Computed values

When GaAl4N2P3 (I-4m2) (-0.5% uniaxial strain along [001]) is calculated with HSE06, the mean atomic volume is 16 Å3/atom.
We ran SevenNet-0 (machine-learned potential) on rhombohedral W2NiLa2Sr2O12 (R-3m, rhombohedral) and found that its mean atomic volume is 13 Å3/atom.
We ran r2SCAN on orthorhombic Zr3HfBa6O14 (Amm2, orthorhombic) and found that its mean atomic volume is 16 Å3/atom.
When orthorhombic Rb2GeClBr3 (Immm, orthorhombic) is calculated with WC, the mean atomic volume is 35 Å3/atom.